Q: What does r2SCAN+rVV10 give for Bi ad-cluster of 3 atoms on a freestanding MoS2 sheet one layer thick, lacking one in 16 of its top S atoms (energetically preferred 3D or upright adsorption geometry)?
A: The minimum Bi–Bi distance within the cluster is 2.78 Å, the d_min(S_surf) is 2.67 Å, the cluster net charge from Bader analysis is 0.63 e, the sum of the Hirshfeld spin moments of the cluster atoms is 0.6 Bohr magnetons and the cluster adhesion energy referenced to the unrelaxed gas-phase cluster in its supported shape (positive means bound) is 3.01 eV.

Task: estimate the r2SCAN+rVV10 result for a 5-atom Bi cluster on W(110), with half a layer of O in threefold hollows (2×1) (lowest heaped or upright form).
Answer: minimum Bi–Bi distance within the cluster 3.01 Å, d_min(O_surf) 2.89 Å, cluster net charge from Bader analysis 0.42 e, sum of the Hirshfeld spin moments of the cluster atoms 0.0 Bohr magnetons and cluster adhesion energy referenced to the unrelaxed gas-phase cluster in its supported shape (positive means bound) 6.96 eV